Calculated properties

[r²SCAN molecular dynamics] initially bare Al(110), then modified (added O: 8.9 per nm²), recoil ejection of Al from the surface, kick along the outward normal to the Al atom, which has 2 Al-Al and 4 Al-O bonds to the surface and lies 0.49 Å below the highest atom, 0.90 nm² cell at 0 K, one trajectory after a recoil of 15.51 eV: displacement of Al along the outward surface normal after 5.2 fs = 0.54 angstrom, displacement of Al along the outward surface normal after 10.76 fs = 1.07 angstrom, displacement of Al along the outward surface normal after 15.73 fs = 1.52 angstrom, displacement of Al along the outward surface normal after 22.37 fs = 2.05 angstrom, displacement of Al along the outward surface normal after 29.88 fs = 2.59 angstrom, displacement of Al along the outward surface normal after 36.9 fs = 3.03 angstrom